First-principles data

With r2SCAN, we obtain for Gd₂Sn₃Tl₃ (Pmmm) a shear modulus of 17 GPa and a Young's modulus of 47 GPa.
Calculations on GeS₄Si (P2₁/c) with r2SCAN yield a shear modulus of 7 GPa and a Young's modulus of 17 GPa.
With r2SCAN, we obtain for Al₂Ca₃P₄ (C2/c) a shear modulus of 39 GPa and a Young's modulus of 98 GPa.
With r2SCAN+rVV10, we obtain for In15TcSe16S8 (P1) a shear modulus of 9 GPa and a Young's modulus of 23 GPa.
Calculations on Zr3GaO (Cmcm) with LDA yield a shear modulus of 82 GPa and a Young's modulus of 210 GPa.
Calculations on LuNiRu (Imma) with r2SCAN yield a shear modulus of 59 GPa and a Young's modulus of 159 GPa.
Calculations on AgBO₄Zn₂ (Pmn2₁) with r2SCAN yield a shear modulus of 53 GPa and a Young's modulus of 142 GPa.
Calculations on Cr₄V₃ (R3m) (spin-unpolarized) with r2SCAN yield a shear modulus of 75.3 GPa and a Young's modulus of 205 GPa.
With r2SCAN, we obtain for InNd₂Te (Cmcm) a shear modulus of 32 GPa and a Young's modulus of 82 GPa.
With r2SCAN, we obtain for Sc2O3 (R-3) a shear modulus of 83 GPa and a Young's modulus of 217 GPa. Experimentally, Sc2O3 (cubic, Ia-3) has a shear modulus of 90 GPa (293 K) and a Young's modulus of 200 GPa.
Calculations on CsF₇Rb₂Si (P4/mbm) with r2SCAN yield a shear modulus of 16 GPa and a Young's modulus of 40 GPa.
Calculations on CoSe₃Y₄ (P2/c) with r2SCAN yield a shear modulus of 43 GPa and a Young's modulus of 106 GPa.
With r2SCAN, we obtain for Mn2Al (I4/mmm) a shear modulus of 76 GPa and a Young's modulus of 177 GPa.
With r2SCAN, we obtain for purple gold (AuAl₂) a shear modulus of 43 GPa and a Young's modulus of 114 GPa.
Calculations on AgAs₇In₂₄Se₄₈ (P1) with r2SCAN+rVV10 yield a shear modulus of 9 GPa and a Young's modulus of 25 GPa.
With r2SCAN, we obtain for In2SbSe (P4/mmm) a shear modulus of 31 GPa and a Young's modulus of 80 GPa.